Simulation summary

We ran PBEsol on tetragonal Pd2AuAl3 (space group P4/mmm) and found that its resistivity times mean free path, ρλ (in the basal plane) is 9.399 10⁻¹⁶ Ω m², its resistivity times mean free path, ρλ (along c) is 10.54 10⁻¹⁶ Ω m² and its Poisson's ratio (Hill average) is 0.384.

We ran PBEsol on hexagonal PtAuAg2 (space group P-6m2) and found that its resistivity times mean free path, ρλ (in the basal plane) is 7.948 10⁻¹⁶ Ω m², its resistivity times mean free path, ρλ (along c) is 14.34 10⁻¹⁶ Ω m², its Poisson's ratio (Hill average) is 0.373, its longitudinal speed of sound in a polycrystal is 3.879 km/s, its transverse speed of sound in a polycrystal is 1.743 km/s and its elastic Debye temperature is 231.4 K.

We ran r2SCAN on TiMoSb (space group I4mm) and found that its resistivity times mean free path, ρλ (in the basal plane) is 12.57 10⁻¹⁶ Ω m² and its resistivity times mean free path, ρλ (along c) is 6.278 10⁻¹⁶ Ω m².

We ran r2SCAN on tetragonal TiRuPdGa (space group I-4m2) and found that its resistivity times mean free path, ρλ (in the basal plane) is 135.7 10⁻¹⁶ Ω m² and its resistivity times mean free path, ρλ (along c) is 5.675 10⁻¹⁶ Ω m².

We ran r2SCAN on rhombohedral Au2SnSb (space group R3m) and found that its resistivity times mean free path, ρλ (in the basal plane) is 10.81 10⁻¹⁶ Ω m² and its resistivity times mean free path, ρλ (along c) is 8.647 10⁻¹⁶ Ω m².

We ran r2SCAN on Ta3In (space group P4/mmm) (+1.6% uniaxial strain along [001]) and found that its resistivity times mean free path, ρλ (in the basal plane) is 13.20 10⁻¹⁶ Ω m², its resistivity times mean free path, ρλ (along c) is 33.62 10⁻¹⁶ Ω m², its energy relative to the unstrained cell is 2.062 meV/atom and its uniaxial stress, positive in tension is 2.264 GPa.

When tetragonal ScTiSi (space group P4/nmm) is calculated with PBEsol, the resistivity times mean free path, ρλ (in the basal plane) is 12.74 10⁻¹⁶ Ω m², the resistivity times mean free path, ρλ (along c) is 50.39 10⁻¹⁶ Ω m² and the Poisson's ratio (Hill average) is 0.295.

When tetragonal NbNi2Al (space group P4/mmm) (constrained to the NbPd2Al lattice) is calculated with PBEsol, the resistivity times mean free path, ρλ (in the basal plane) is 6.934 10⁻¹⁶ Ω m² and the resistivity times mean free path, ρλ (along c) is 12.41 10⁻¹⁶ Ω m².

We ran r2SCAN on La3Ag (space group P4/mmm) (on the lattice of La3Cu) and found that its resistivity times mean free path, ρλ (in the basal plane) is 9.910 10⁻¹⁶ Ω m² and its resistivity times mean free path, ρλ (along c) is 15.00 10⁻¹⁶ Ω m².

When tetragonal Ca2PtAuN (space group P4/mmm) is calculated with PBEsol, the resistivity times mean free path, ρλ (in the basal plane) is 26.74 10⁻¹⁶ Ω m², the resistivity times mean free path, ρλ (along c) is 8.955 10⁻¹⁶ Ω m², the Poisson's ratio (Hill average) is 0.284, the longitudinal speed of sound in a polycrystal is 4.118 km/s, the transverse speed of sound in a polycrystal is 2.263 km/s and the elastic Debye temperature is 282.8 K.

We ran PBEsol on tetragonal Hf2Sn (space group I4/mmm) (constrained to the Ti2Sn lattice) and found that its resistivity times mean free path, ρλ (in the basal plane) is 30.13 10⁻¹⁶ Ω m² and its resistivity times mean free path, ρλ (along c) is 17.91 10⁻¹⁶ Ω m².

When Sc2S (space group P-3m1) is calculated with r2SCAN, the resistivity times mean free path, ρλ (in the basal plane) is 16.37 10⁻¹⁶ Ω m² and the resistivity times mean free path, ρλ (along c) is 15.12 10⁻¹⁶ Ω m².

We ran PBEsol on hexagonal TiLi2 (space group P6/mmm) (constrained to the TiAg2 lattice) and found that its resistivity times mean free path, ρλ (in the basal plane) is 14.04 10⁻¹⁶ Ω m² and its resistivity times mean free path, ρλ (along c) is 7.584 10⁻¹⁶ Ω m².

When rhombohedral ordered Ta0.5Nb0.5C (space group R3m) is calculated with PBEsol, the resistivity times mean free path, ρλ (in the basal plane) is 72.99 10⁻¹⁶ Ω m², the resistivity times mean free path, ρλ (along c) is 158.2 10⁻¹⁶ Ω m², the Poisson's ratio (Hill average) is 0.225, the longitudinal speed of sound in a polycrystal is 7.423 km/s, the transverse speed of sound in a polycrystal is 4.420 km/s and the elastic Debye temperature is 651.4 K.

We ran PBEsol on tetragonal Ba2Ga (space group I4/mcm) and found that its resistivity times mean free path, ρλ (in the basal plane) is 29.79 10⁻¹⁶ Ω m², its resistivity times mean free path, ρλ (along c) is 21.47 10⁻¹⁶ Ω m², its Poisson's ratio (Hill average) is 0.287, its longitudinal speed of sound in a polycrystal is 2.589 km/s, its transverse speed of sound in a polycrystal is 1.415 km/s and its elastic Debye temperature is 136.4 K.

We ran r2SCAN on tetragonal SrCa2Cu (space group P4mm) and found that its resistivity times mean free path, ρλ (in the basal plane) is 19.61 10⁻¹⁶ Ω m² and its resistivity times mean free path, ρλ (along c) is 19.25 10⁻¹⁶ Ω m².